Calculated properties

When a bilayer of MoSSe (Se-Mo-S from the bottom) on MoSSe (S-Mo-Se from the bottom) sliding from AbA BaB to AbA CbC stacking (atomic planes listed from the bottom, A/B/C for anions and a/b/c for cations) is calculated with DFT (LDA) (remark: not checked against measurements), the fixed lattice constant (a = a_monolayer) is 3.182 Å, the sliding energy barrier from AbA BaB stacking is 41.38 meV per unit cell, the sliding barrier per area (initial stacking AbA BaB) is 4.721 meV/Å^2, the sliding barrier ΔE from the AbA CbC state is 0.94 meV per unit cell and the maximum interlayer shear stress τ_max (from AbA BaB stacking) is 915 MPa.

When a MoS2-WS2-MoS2 sandwich structure with AbA-CaC-AbA stacking order (stacking notation starts at the bottom, capitals mark anions, common in-plane lattice imposed on the layers) is calculated with r2SCAN+rVV10 (remark: not checked against measurements), the lattice const. is 3.172 Å, the in-plane biaxial strain of the MoS2 layer is 0.02 %, the in-plane biaxial strain of the WS2 layer is -0.04 %, the interlayer binding energy Eb per interface is 21.93 meV/Å^2, the Δφ (electrostatic potential in vacuum, above minus below) is 0.0 mV and the out-of-plane 2D polarisation (positive upwards) is 0.000 pC/m.

When 4-layer WSe2 with AbA BaB AbA BaB stacking (atomic planes listed from the bottom, A/B/C for anions and a/b/c for cations) is calculated with DFT (LDA) (remark: not checked against measurements), the fixed lattice constant (a = a_monolayer) is 3.252 Å, the Δφ (electrostatic potential in vacuum, above minus below) is 0.0 mV and the out-of-plane 2D polarisation (positive upwards) is 0.000 pC/m.

When a 2D In2S3 monolayer of the α-In2Se3 structure type (biaxial strain of -4%, optimized from a polar starting geometry, lower metal four-coordinate and upper metal six-coordinate) is calculated with DFT-PBEsol (remark: not checked against measurements; another form is lower than the polar one), the lattice const. is 3.706 Å, the thickness from atomic positions (z_max − z_min) is 6.56 Å, the height of the middle anion above the metals' mean is 0.364 Å, the out-of-plane 2D polarisation (positive upwards) is -13.62 pC/m, the V(top vacuum) − V(bottom vacuum) is -1.538 V and the mean in-plane 2D stress (positive if tensile) is -5.14 N/m.

When a 4-layer stack of InSe in AbbA CaaC BccB CbbC stacking (sites lettered from the bottom, anions in capitals) is calculated with DFT (LDA) (remark: not checked against measurements), the fixed lattice constant (a = a_monolayer) is 3.951 Å, the Δφ (electrostatic potential in vacuum, above minus below) is 19.9 mV and the out-of-plane 2D polarisation (positive upwards) is 0.176 pC/m.

When an antiparallel bilayer of boron phosphide on WS2 sliding from AbA Ba to AbA Cb stacking (stacking notation starts at the bottom, capitals mark anions, common in-plane lattice imposed on the layers) is calculated with rev-vdW-DF2 (remark: not checked against measurements), the lattice const. is 3.190 Å, the Δ(V_vac,top − V_vac,bottom) is 135.0 mV and the switchable P_2D (half the absolute change in vertical dipole per area) is 0.598 pC/m.

We ran DFT (LDA) on a 3-layer stack of WS2 in AbA BcB AbA stacking (sites lettered from the bottom, anions in capitals) (remark: not checked against measurements) and found that its fixed lattice constant (a = a_monolayer) is 3.131 Å, its Δφ (electrostatic potential in vacuum, above minus below) is 0.0 mV and its out-of-plane 2D polarisation (positive upwards) is 0.000 pC/m.

When a 4-layer stack of BN in Ab Ca Ac Cb stacking (atomic planes listed from the bottom, A/B/C for anions and a/b/c for cations) is calculated with DFT (LDA) (remark: not checked against measurements), the fixed lattice constant (a = a_monolayer) is 2.489 Å, the Δφ (electrostatic potential in vacuum, above minus below) is 0.0 mV and the out-of-plane 2D polarisation (positive upwards) is 0.000 pC/m.

We ran r2SCAN+rVV10 on a bilayer of α-In2Se3 (fourfold side down) on α-In2Se3 (fourfold side up) sliding from AcBbA BaAcB to AcBbA CbBaC stacking (atomic planes listed from the bottom, A/B/C for anions and a/b/c for cations) (remark: not checked against measurements) and found that its fixed lattice constant (a = a_monolayer) is 4.028 Å, its magnitude of the electrostatic potential step across a lone α-In2Se3 layer on this lattice is 1.364 V, its interlayer binding energy (in AcBbA CbBaC stacking) is 15.10 meV/Å² and its peak interlayer shear stress (out of AcBbA CbBaC stacking) is 321 MPa.

We ran DFT-PBEsol on a 2D Ga2Se3 monolayer of the α-In2Se3 structure type (biaxial strain of +1%, optimized from a polar starting geometry, lower metal four-coordinate and upper metal six-coordinate) (remark: not checked against measurements) and found that its lattice const. is 3.809 Å, its thickness from atomic positions (z_max − z_min) is 6.26 Å, its height of the middle anion above the metals' mean is 0.383 Å, its out-of-plane 2D polarisation (positive upwards) is -10.22 pC/m, its V(top vacuum) − V(bottom vacuum) is -1.154 V and its mean in-plane 2D stress (positive if tensile) is 1.19 N/m.

When a 5-layer stack of MoS2 in AbA CaC BcB CbC BaB stacking (atomic planes listed from the bottom, A/B/C for anions and a/b/c for cations) is calculated with r2SCAN+rVV10, the fixed lattice constant (a = a_monolayer) is 3.171 Å.

When 2L-SnS2 (antiparallel, AbC AcB → AbC BaC sliding) (ε_biaxial = +2%, registry given bottom first, anions in caps) is calculated with optB86b-vdW (remark: not checked against measurements), the lattice parameter fixed to that of the isolated monolayer at the same strain is 3.743 Å, the Δ(V_vac,top − V_vac,bottom) is -50.2 mV, the switchable P_2D (half the absolute change in vertical dipole per area) is 0.222 pC/m, the monolayer (1L) 2D stiffness C11 is 62.4 N/m and the monolayer (1L) 2D stiffness C12 is 13.7 N/m.